formula  system  theory  remark  indium-115 quadrupolar coupling C_Q [MHz]
amorphous InGaZnO_x (In/Ga/Zn molar ratio 2/3/1)  In atom (bonded to 5 O; 3.73 Å from the defect) at an O vacancy holding one H (charge +1; as H on metal; the missing O was bonded to 2 In, 1 Ga and 1 Zn; nearest metals Ga at 2.1 Å, In at 2.2 Å, Zn at 2.3 Å, In at 2.9 Å and Ga at 3.5 Å)  HSE06 on r²SCAN geometries  such values missed their lab check, which had only other elements; a learned potential made the glass  -240
amorphous InGaZnO4 (cooled at 3 K/ps)  In atom (bonded to 6 O; 3.58 Å from the defect) at an O vacancy holding one H (charge -1; as H on metal; the missing O was bonded to 2 Ga and 2 Zn; nearest metals Ga at 1.6 Å, Zn at 1.7 Å, Zn at 2.0 Å, Ga at 2.5 Å and Zn at 3.4 Å)  HSE06 on r²SCAN geometries  such values missed their lab check, which had only other elements; a learned potential made the glass; it may ionize in a larger cell; metals trap two of the electrons, and in HSE06 such forms are almost never as stable as charge +1  160